Simulation summary

PBEsol gives In4Al2P3As3 (Pmm2) a formation energy of -0.28 eV per atom. PBEsol predicts that BaCuTiO4 (I4mm, No. 107) has a formation energy of -2.04 eV per atom. PBEsol gives TiTaCSi (R3m, No. 160) a formation energy of -0.65 eV per atom. PBE gives Ba2AlTaO6 (P4/mmm, No. 123) a formation energy of -2.91 eV per atom. PBE+U predicts that Eu2CdB2O6 (C2/m) has a formation energy of -2.82 eV per atom. WC predicts that Zr2SiGe (Pmmm, No. 47) (remark: doubtful: it includes the strain energy of another functional's geometry) has a formation energy of -0.64 eV per atom. PET-OMAD-S (machine-learned potential) predicts that TiNb2Mo3N6 (P3m1, No. 156) has a formation energy of -0.98 eV per atom. PBE predicts that Ti3P2Se3 (P-62m, No. 189) has a formation energy of -0.70 eV per atom. PBEsol gives HfSiC2 (R3m, No. 160) a formation energy of -0.03 eV per atom. LAK gives Sr2FeTaO6 (P4/mmm, No. 123) (remark: doubtful: it includes the strain energy of another functional's geometry) a formation energy of -3.00 eV per atom. LDA gives Cu3Au3InSn (Pmm2, No. 25) a formation energy of 0.18 eV per atom. LDA gives MgInGaSnN4 (Pm) a formation energy of -0.51 eV per atom. PBE+D3(BJ) predicts that SnGeS4 (P3m1) has a formation energy of -0.44 eV per atom. MACE-MPA-0 (machine-learned potential) gives Ca2AlNbO6 (P4/mmm) a formation energy of -3.03 eV per atom. revPBE predicts that MnCoNi2 (Pmmm) (remark: doubtful: it includes the strain energy of another functional's geometry) has a formation energy of 0.02 eV per atom. LDA predicts that Cd2Sn2S3Se (Pm, No. 6) (remark: doubtful: it includes the strain energy of another functional's geometry) has a formation energy of -0.52 eV per atom.